Formula & Case & Theory & Remark & Intrinsic-atomic-orbital (IAO) charge of O (ground state) [e] \\
\hline
GaN with SiO₂ films on its polar faces & O atom (bonded to 1 Si at 1.64 Å and 2 Ga at 1.94 to 2.10 Å; 0.6 Å into the amorphous SiO2 from the interface at the Ga face (0001) of GaN) in a stack & HSE06 & one small model of the interface & -0.81 \\
4H-SiC(11-20) with an overlayer of SiO₂ & O atom (bonded to 1 C at 1.37 Å and 1 Si at 1.66 Å with an angle of 114°; bonded to the added C; 2.8 Å into the amorphous SiO2 from the interface) at interstitial C (charge +2; 3.9 Å into the amorphous SiO2 from the interface) in a stack & HSE06 & one small model of the interface; includes a wider rearrangement of the stack; not converged with the cell's size & -0.62 \\
La-doped HfO₂/SiO₂/Si(001) & O atom (bonded to 1 Si at 1.61 Å and 1 Hf at 1.96 Å with an angle of 133°; 1.3 Å into the amorphous SiO2 from the SiO2/HfO2 interface nearest the channel's lower face) in a stack & HSE06 & one small model of the interface & -0.84 \\
(100)-oriented orthorhombic Hf₀.₅Zr₀.₅O₂ on amorphous SiO₂ & O atom (bonded to 2 Zr at 2.03 to 2.10 Å and 1 Hf at 2.15 Å; 5.8 Å into the orthorhombic Hf0.5Zr0.5O2 from the interface) in a stack & HSE06 & one small model of the interface; the alloy is an ordered stand-in & -0.78 \\